Computed values

According to SevenNet-l3i5 (machine-learned potential), cobalt disilicide in I4/mcm has a frequency of the highest optical mode at Γ in the computed cell of 374.9 cm-1.
At the PBEsol+U level, In2MnHgF6 in Fm-3m (remark: doubtful) shows an atomic volume of 16.6 Å³ per atom.
At the MS-B86bl level, MgY2Sc in P4/mmm shows an atomic volume of 29.1 Å³ per atom.
According to HISS, ScNbMoGa in P4mm (+1% biaxial strain in the (110) plane) (remark: without LO-TO splitting) has a highest phonon wavenumber at q = 0 (without LO–TO splitting) of 286 cm-1.
At the HSE06 hybrid DFT level, Cu2In in Cmcm shows a calculated E_gap of 0.00 eV.
According to MACE-MPA-0 (machine-learned potential), CuAl5 in Pmmm has a formation enthalpy of -0.02 eV/atom.
When unstrained Nb3Sn (A15, Pm-3n) is measured, the band gap is 0 eV (a metal, no gap). At the DFT-LDA level, A15 triniobium tin (-1% strain applied along the [111] axis) shows a calculated E_gap of 0.00 eV.
At the DFT (PBEsol) level, Lu4N2O3 in C2/m shows a harmonic average of the effective mass of holes over crystal directions of 2.173 m_0, a polycrystalline shear modulus in the Voigt-Reuss-Hill approximation of 68.19 GPa, a polycrystalline Young's modulus (Hill) of 175.0 GPa, a Poisson's ratio ν_H in the Hill approximation of 0.283 and a speed of sound (longitudinal, polycrystalline) of 4.740 km s⁻¹.
According to DFT (PBEsol), NaLi2BiI6 in R3 (+3% biaxial strain in the (0001) plane) (remark: without LO-TO splitting) has a highest phonon wavenumber at q = 0 (without LO–TO splitting) of 205 cm-1.
At the DFT (PBEsol) level, Mg3ZnTe4 in I-42m (remark: without LO-TO splitting) shows a highest phonon wavenumber at q = 0 (without LO–TO splitting) of 271 cm-1.
At the r2SCAN meta-GGA level, Zn5Se2Te3 in R3m shows an atomic volume of 26.2 Å³ per atom.
According to PBEsol+D3, BaOCl in C2/m has a formation enthalpy of -2.50 eV/atom.
At the r2SCAN meta-GGA level, SnGe4Pb7 in P3m1 shows a calculated E_gap of 0.00 eV.
At the HSE06 hybrid DFT level, Cu3In2Ge in P6/mmm shows an atomic volume of 17.9 Å³ per atom.
According to rVV10, InSbS3 in Cmc21 (under uniaxial strain of +2.4% in the [010] direction, other dimensions fixed) (remark: without LO-TO splitting) has a highest phonon wavenumber at q = 0 (without LO–TO splitting) of 292 cm-1.
At the vdW-DF3-opt1 level, Ca3Mg2Cu2As4 in P-3m1 shows an atomic volume of 20.8 Å³ per atom.
According to r2SCAN+SOC, Ta2TiSi2C5 in P3m1 has an atomic volume of 12.4 Å³ per atom.
According to DFT (PBEsol), RbNaLi2Se2 in P4mm has a conduction-band effective mass of 0.26 m_0.
According to DFT-LDA, YAuZnAl2 in I4mm has an atomic volume of 18.1 Å³ per atom.
At the DFT (PBEsol) level, Ta2SiC in P63/mmc shows an electronic DOS in a window of about ±0.2 eV centered on the Fermi energy of 0.326 states/eV per atom, a polycrystalline shear modulus in the Voigt-Reuss-Hill approximation of 123.2 GPa, a polycrystalline Young's modulus (Hill) of 315.1 GPa, a C11 of 339.6 GPa, a C12 of 153.4 GPa and a C13 of 200.9 GPa.
At the r2SCAN meta-GGA level, SrAuCuGe2 in I-4m2 (+1.5% biaxial strain parallel to (001)) shows an electronic DOS in a window of about ±0.2 eV centered on the Fermi energy of 0.305 states/eV per atom, a strain energy of 3.496 meV/atom and a half-trace of the in-plane stress tensor (compression negative) of 1.870 GPa.
At the DFT (PBEsol) level, CdZnIn4O8 in R3m shows an atomic volume of 13.2 Å³ per atom.
According to DFT (PBEsol), MnCo2AgN in P4/mmm has a polycrystalline transverse sound velocity of 3.028 km s⁻¹ and a Debye temperature from elastic constants of 453.3 K.
According to AM05, K2Na2MgZn3P4 in Fmm2 has an atomic volume of 21.5 Å³ per atom.